Computed values

formula  case  method  remark  result
aqueous-phase rupture of the Si–Ge linkage in SiH(OH)2-GeH3, a cluster mimicking SiGe, by HF2⁻ in the presence of NH4⁺  associative route in 1 M pre-associated etchant with 3 extra explicit solvent waters  ωB97M-V/SMD//B3LYP-D4  this method missed its lab check; ωB97M-V's barriers for Ge and SiGe are far above those from measured etch rates  Gibbs energy barrier at 25 °C (largest rise from the reactants or any minimum reached first) 52.6 kJ/mol; log10 of the Eyring rate per bond in s⁻¹ (25 °C, 1 mol/L of preassociated etchant) 3.6
bare β-Si3N4(0001)  reaction SiH(NMe2)3 → SiH(NMe2)2* + NMe2* (dissociative adsorption), in-plane supercell area of 1.50 nm²  r2SCAN+rVV10  -  computed gap of the thin slab with its surface states (before the step) 2.87 eV; computed gap of the thin slab with its surface states (at the transition state) 2.48 eV; computed gap of the thin slab with its surface states (with the products adsorbed) 2.35 eV
reactant complex of the gas-phase protolysis Co(EtCp)2 + HCOOH → Co(EtCp)(HCOO) + EtCpH  doublet; EtCpH: 1-ethylcyclopentadiene  ωB97X-D3(BJ)  -  H-C distance (bond that the reaction forms) 2.15 Å; H-C Mayer bond order (bond that the reaction forms) 0.04
rhombohedral BaTiO3  W interstitial, each chemical potential set to the energy per atom of the pure element  r2SCAN with HSE06 band edges  a lower state may be missing; an unsure finite-size correction; the guest may have taken a host atom's site; not checked against measurements  formation energy with Fermi level in mid gap 1.42 eV; most stable charge with Fermi level in mid gap 6 e